Calculated properties

HSE06 predicts that a substitutional Mg impurity (MgSi) in elemental silicon has a charge-state transition level (0/-1) referenced to the VBM of 0.60 eV, a charge-state transition level (0/-1) under the CBM of 0.55 eV, a charge-state transition level (-1/-2) referenced to the VBM of 0.99 eV and a charge-state transition level (-1/-2) under the CBM of 0.16 eV.
DD-RSH-CAM predicts that substitutional Li on the Be site (LiBe) in BeGeAs₂ (I-42d) has a charge-state transition level (0/-1) referenced to the VBM of 0.04 eV and a charge-state transition level (0/-1) under the CBM of 1.26 eV.
HSE06 gives Ba vacancy in BaNbSbO6 (P-31c) a charge-state transition level (-1/-2) referenced to the VBM of 1.04 eV and a charge-state transition level (-1/-2) under the CBM of 3.17 eV.
r2SCAN with HSE06 band edges gives O vacancy in MgSeO4 (Pnma) (site 4c at 0.12 0.25 0.79) (remark: further charges may be stable) a charge-state transition level (+2/+1) referenced to the VBM of 0.76 eV, a charge-state transition level (+2/+1) under the CBM of 4.87 eV, a charge-state transition level (+1/0) referenced to the VBM of 1.58 eV and a charge-state transition level (+1/0) under the CBM of 4.04 eV.
HSE06 gives substitutional C on the P site (CP) in Rb₂Zn₂AsP (P-6m2) (remark: further charges may be stable) a charge-state transition level (0/-1) referenced to the VBM of 0.15 eV and a charge-state transition level (0/-1) under the CBM of 1.03 eV.
r2SCAN with HSE06 band edges predicts that Gd on Mg's site in Mg2Si (Fm-3m) (remark: further charges may be stable; 4f levels left out) has a charge-state transition level (+1/0) referenced to the VBM of 0.55 eV and a charge-state transition level (+1/0) under the CBM of 0.01 eV.
HSE06 gives an O interstitial (Oᵢ) in Ag₂GaBO₄ (I-4) (remark: further charges may be stable) a charge-state transition level (0/-1) referenced to the VBM of 1.12 eV and a charge-state transition level (0/-1) under the CBM of 0.95 eV.
DD-RSH-CAM gives interstitial H in Ca2BiF (P21/c) a charge-state transition level (+1/-1) referenced to the VBM of 0.59 eV and a charge-state transition level (+1/-1) under the CBM of 1.16 eV.
HSE06 gives Cr on Zn's site in AgCuZnSiTe4 (I-4) a charge-state transition level (0/-1) referenced to the VBM of 0.69 eV and a charge-state transition level (0/-1) under the CBM of 0.29 eV.
DD-RSH-CAM gives substitutional Cr on the Sc site (CrSc) in BaCuScTe₂Se (Cmcm) a charge-state transition level (0/-1) referenced to the VBM of 0.31 eV and a charge-state transition level (0/-1) under the CBM of 0.91 eV.
HSE06 gives a Se vacancy (VSe) in Sb₂TeSe₂ (R-3m) (remark: further charges may be stable) a charge-state transition level (+2/0) referenced to the VBM of 0.52 eV and a charge-state transition level (+2/0) under the CBM of 0.21 eV.
DD-RSH-CAM gives substitutional vanadium on the Cu site in copper aluminium ditelluride (I-42d) a charge-state transition level (+1/0) referenced to the VBM of 1.79 eV.
r2SCAN+rVV10 with HSE06 band edges predicts that substitutional Mo on the vanadium site (Mo_V) in AgVO₃·H₂O (Pnma) has a charge-state transition level (+1/0) referenced to the VBM of 2.35 eV, a charge-state transition level (+1/0) under the CBM of 0.98 eV and a charge-state transition level (0/-1) under the CBM of 0.61 eV.
HSE06 predicts that a Ba vacancy (VBa) in Ba₂Ca(BO₃)₂ (C2/m) (remark: further charges may be stable) has a charge-state transition level (0/-1) referenced to the VBM of 0.53 eV and a charge-state transition level (0/-1) under the CBM of 5.36 eV.
HSE06 gives the H interstitial neighboring an Al vacancy (Hᵢ–V_Al) in rhombohedral lanthanum aluminium oxide (R-3c) (remark: a level of v_Al–H_i may be missing; at or just beyond a band edge in HSE06) a charge-state transition level (-2/-4) referenced to the VBM of 5.48 eV and a charge-state transition level (-2/-4) under the CBM of -0.01 eV.
r2SCAN with HSE06 band edges gives substitutional Gd on the Zn site (GdZn) in IGZO (R3m) (remark: further charges may be stable; 4f levels left out) a charge-state transition level (+1/0) referenced to the VBM of 2.98 eV and a charge-state transition level (+1/0) under the CBM of 0.03 eV.
r2SCAN with HSE06 band edges gives an O interstitial (Oᵢ) in ilmenite-type zinc tin trioxide a charge-state transition level (+2/+1) referenced to the VBM of 0.65 eV.
DD-RSH-CAM gives a Cu vacancy (VCu) in CuCdGaS₃ (Cm) (remark: further charges may be stable) a charge-state transition level (0/-1) referenced to the VBM of 0.82 eV and a charge-state transition level (0/-1) under the CBM of 1.18 eV.
HSE06 predicts that a Sb interstitial (Sbᵢ) in BiSb₇Te₁₂ (C2/m) has a charge-state transition level (+3/+1) referenced to the VBM of 0.35 eV and a charge-state transition level (+3/+1) under the CBM of 0.14 eV.
HSE06 predicts that Y vacancy in double perovskite Ba2YSbO6 (Fm-3m) has a charge-state transition level (+3/+2) referenced to the VBM of 0.41 eV and a charge-state transition level (+2/0) referenced to the VBM of 0.98 eV.
r2SCAN with HSE06 band edges predicts that substitutional Al on the Mg site (AlMg) in dimagnesium silicate (Fd-3m) (remark: further charges may be stable) has a charge-state transition level (+1/0) referenced to the VBM of 6.48 eV.
r2SCAN with HSE06 band edges gives an O vacancy (VO) in Cd₂OSe (I-42d) (remark: further charges may be stable) a charge-state transition level (+2/+1) referenced to the VBM of 0.80 eV, a charge-state transition level (+2/+1) under the CBM of 0.03 eV, a charge-state transition level (+1/0) referenced to the VBM of 0.83 eV and a charge-state transition level (+1/0) under the CBM of 0.01 eV.
r2SCAN with HSE06 band edges predicts that substitutional Si on the vanadium site (Si_V) in maricite-type AgMgVO₄ (remark: further charges may be stable) has a charge-state transition level (0/-1) referenced to the VBM of 1.05 eV and a charge-state transition level (0/-1) under the CBM of 2.76 eV.
r2SCAN with HSE06 band edges gives C on O's site in Y2WO6 (P212121) (site 4a at 0.18 0.64 0.82) a charge-state transition level (+3/0) referenced to the VBM of 2.98 eV and a charge-state transition level (+3/0) under the CBM of 2.01 eV.
r2SCAN with HSE06 band edges gives a W vacancy (VW) in La₆WO₁₂ (R-3) a charge-state transition level (+4/+3) referenced to the VBM of 0.11 eV.
DD-RSH-CAM gives a S vacancy (VS) in thallium bismuth disulfide (R-3m) (remark: further charges may be stable) a charge-state transition level (+2/0) referenced to the VBM of 0.56 eV and a charge-state transition level (+2/0) under the CBM of 0.11 eV.
r2SCAN with HSE06 band edges gives O vacancy in ZnZrNb2O8 (P2) (site 2e at 0.28 0.8 0.81) (remark: further charges may be stable) a charge-state transition level (+2/0) referenced to the VBM of 3.72 eV and a charge-state transition level (+2/0) under the CBM of 1.14 eV.
r2SCAN with HSE06 band edges predicts that substitutional Nb on the Zr site (NbZr) in Lu₄Zr₃O₁₂ (P1) (site at 0.39 0.69 0.86, multiplicity 1, Wyckoff letter a) has a charge-state transition level (-2/-3) referenced to the VBM of 5.36 eV and a charge-state transition level (-2/-3) under the CBM of 0.60 eV.
DD-RSH-CAM gives Te vacancy in AgCuGa2Te2Se2 (C2) a charge-state transition level (-1/-2) referenced to the VBM of 1.10 eV and a charge-state transition level (-1/-2) under the CBM of 0.43 eV.
DD-RSH-CAM predicts that In on Sn's site in Zr3Sn2Se8 (C2/m) (remark: further charges may be stable) has a charge-state transition level (+1/-1) referenced to the VBM of 0.48 eV and a charge-state transition level (+1/-1) under the CBM of 0.38 eV.
r2SCAN with HSE06 band edges gives vanadium on the Ca site in Ca₂VO₄Cl (Pbcm) (Wyckoff position 4d (0.36, 0.53, 0.25)) a charge-state transition level (+3/+2) referenced to the VBM of 0.42 eV.
r2SCAN with HSE06 band edges gives substitutional Si on the vanadium site (Si_V) in SrSnV₂O₈ (C2/c) a charge-state transition level (+1/0) referenced to the VBM of 0.46 eV.